Simulation summary

Within r²SCAN, a neutral vacant Cd site (VCd) (site 2 of 3) in ordered Cd₀.₆Hg₀.₄Te (Cm) (supercell size: 30 atoms) is found to have a mean radial displacement of the defect's first coordination shell (positive outward) of -0.247 Å and a maximum host-atom displacement Δr_max of 0.311 Å.
A neutral Ba vacancy (site 1 of 2) in Ba2AgCu (R3m) (28-atom cell) was studied in r²SCAN, where its mean radial displacement of the defect's first coordination shell (positive outward) equals 0.016 Å and its maximum host-atom displacement Δr_max equals 0.074 Å.
Within r²SCAN, a neutral vacant Mg site (VMg) in Ca₃MgO₄ (Pmmm) (supercell size: 32 atoms) is found to have a mean radial displacement of the defect's first coordination shell (positive outward) of 0.242 Å and a maximum host-atom displacement Δr_max of 0.329 Å.
A neutral vacant Si site (VSi) in MgZnSiO₄ (C2/m) (supercell size: 28 atoms) was studied in r²SCAN, where its mean radial displacement of the defect's first coordination shell (positive outward) equals 0.294 Å and its maximum host-atom displacement Δr_max equals 0.397 Å.
Within r²SCAN, a neutral vacant In site (VIn) (site 2 of 4) in ordered In₀.₈Al₀.₂N (Cm) (supercell size: 30 atoms) is found to have a mean radial displacement of the defect's first coordination shell (positive outward) of 0.181 Å and a maximum host-atom displacement Δr_max of 0.246 Å.
Within r²SCAN, neutral antisite As on the Ga sublattice (AsGa) (next to 2 As and 2 Sb) in Ga₆PAs₃Sb₂ (C222) (supercell size: 24 atoms) is found to have a mean radial displacement of the defect's first coordination shell (positive outward) of 0.111 Å and a maximum host-atom displacement Δr_max of 0.317 Å.
Within r²SCAN, a neutral Hg vacancy in Ba2HgSb2 (Cmc21) (30-atom cell) is found to have a mean radial displacement of the defect's first coordination shell (positive outward) of 0.097 Å and a maximum host-atom displacement Δr_max of 0.336 Å.
A neutral vacant Hf site (VHf) (next to 12 Fe, 3 Ga and 1 Hf) in Hf₃Fe₈Ga (Cm) (supercell size: 36 atoms) was studied in PBEsol, where its mean radial displacement of the defect's first coordination shell (positive outward) equals -0.062 Å and its maximum host-atom displacement Δr_max equals 0.296 Å.
A neutral vacant Ga site (VGa) (site 1 of 6) in Ga₆P₂AsSb₃ (P1) (supercell size: 24 atoms) was studied in r²SCAN, where its mean radial displacement of the defect's first coordination shell (positive outward) equals -0.143 Å and its maximum host-atom displacement Δr_max equals 0.296 Å.
A neutral vacant Hf site (VHf) (site 2 of 2) in ScHf₃Ir₁₂ (P4/mmm) (supercell size: 32 atoms) was studied in r²SCAN, where its mean radial displacement of the defect's first coordination shell (positive outward) equals -0.107 Å and its maximum host-atom displacement Δr_max equals 0.177 Å.
Neutral antisite Mg on the Rh sublattice (MgRh) in Mg₆RhPt (C2/m) (supercell size: 32 atoms) was studied in PBEsol, where its mean radial displacement of the defect's first coordination shell (positive outward) equals 0.164 Å and its maximum host-atom displacement Δr_max equals 0.172 Å.
A neutral vacant Zn site (VZn) in Hf₂ZnC (R-3m) (supercell size: 28 atoms) was studied in r²SCAN, where its mean radial displacement of the defect's first coordination shell (positive outward) equals 0.005 Å and its maximum host-atom displacement Δr_max equals 0.033 Å.
A neutral vacant Sn site (VSn) (site 2 of 3) in AuCu₅Sn₃Bi₃ (P3m1) (supercell size: 36 atoms) was studied in r²SCAN, where its mean radial displacement of the defect's first coordination shell (positive outward) equals 0.022 Å and its maximum host-atom displacement Δr_max equals 0.084 Å.
A neutral Si vacancy (site 10 of 11) in GeSi15 (Pmm2) (32-atom cell) was studied in PBEsol, where its mean radial displacement of the defect's first coordination shell (positive outward) equals -0.208 Å and its maximum host-atom displacement Δr_max equals 0.329 Å.
A neutral vacant Co site (VCo) in MnCoPtZn (F-43m) (supercell size: 32 atoms) was studied in r²SCAN, where its mean radial displacement of the defect's first coordination shell (positive outward) equals -0.031 Å and its maximum host-atom displacement Δr_max equals 0.046 Å.
Within r²SCAN, a neutral vacant Pt site (VPt) in Mo₆PtAl (P-4m2) (supercell size: 32 atoms) is found to have a mean radial displacement of the defect's first coordination shell (positive outward) of -0.070 Å and a maximum host-atom displacement Δr_max of 0.084 Å.